Calculated properties

Within HISS+SOC, Ge1 Pt4 Si3 in Pm (-2% uniaxial strain along [001]) is found to have a density of states within about 0.2 eV of the Fermi energy of 0.189 states/eV per atom, a strain energy of 3.862 meV atom⁻¹ and a σ_uniaxial (tensile > 0) of -4.167 GPa.

Ga1 Ir2 Ni1 in P4/mmm was studied in WC, where its density of states within about 0.2 eV of the Fermi energy equals 0.766 states/eV per atom and its average band velocity magnitude at EF equals 3.392 10⁵ m/s.

Within r2SCAN meta-GGA, Co4Ga3Ge in P4/mmm (+1% uniaxial strain along [110], other dimensions held) is found to have a density of states within about 0.2 eV of the Fermi energy of 0.393 states/eV per atom, a spin polarisation of the electronic states near the Fermi level of 25.47 %, a maximum local spin moment of 0.786 μB, a strain energy of 1.042 meV atom⁻¹ and a σ_uniaxial (tensile > 0) of 2.808 GPa.

Ge1 La1 Ni1 in P4/nmm was studied in GGA-PBEsol, where its density of states within about 0.2 eV of the Fermi energy equals 0.843 states/eV per atom, its c11 equals 138.8 GPa, its c12 equals 49.96 GPa, its c13 equals 42.47 GPa, its c33 equals 95.55 GPa and its c44 equals -5.07 GPa.

Within optB88-vdW, Hf1 Se1 Te1 in P3m1 (at 4.5 GPa) is found to have a density of states within about 0.2 eV of the Fermi energy of 0.207 states/eV per atom and an average band velocity magnitude at EF of 3.776 10⁵ m/s.

Within r2SCAN meta-GGA, Mo1 Ta4 Ti1 in C2/m (+0.75% uniaxial strain along [100]) is found to have a density of states within about 0.2 eV of the Fermi energy of 1.236 states/eV per atom, a strain energy of 0.525 meV atom⁻¹ and a σ_uniaxial (tensile > 0) of 1.271 GPa.

Cu2HgGeS2Te2 in Fmm2 (-1.6% biaxial strain in the (010) plane) was studied in r2SCAN meta-GGA, where its density of states within about 0.2 eV of the Fermi energy equals 0.046 states/eV per atom, its strain energy equals 4.300 meV atom⁻¹ and its mean in-plane normal stress in the tension-positive convention equals -1.815 GPa.

Within DFT-LDA, full-Heusler MnFe2Si (-1.5% uniaxial strain along [001]) is found to have a density of states within about 0.2 eV of the Fermi energy of 0.999 states/eV per atom, an average band velocity magnitude at EF of 1.336 10⁵ m/s, a spin polarisation of the electronic states near the Fermi level of 94.83 % and a maximum local spin moment of 2.261 μB.

Within AM05, Au3 Ba1 Si1 in R3m is found to have a density of states within about 0.2 eV of the Fermi energy of 0.307 states/eV per atom and a ΔE relative to I4mm of -15.90 meV atom⁻¹.

ZrNi3Si2 in P6/mmm was studied in AM05, where its density of states within about 0.2 eV of the Fermi energy equals 1.126 states/eV per atom and its maximum local spin moment equals 0.000 μB.

Within r2SCAN meta-GGA, Ag1 Cu3 In1 in Cm (at 10 GPa) is found to have a density of states within about 0.2 eV of the Fermi energy of 0.265 states/eV per atom.

Au2 In1 Y2 in Cmmm was studied in rev-vdW-DF2, where its density of states within about 0.2 eV of the Fermi energy equals 0.655 states/eV per atom.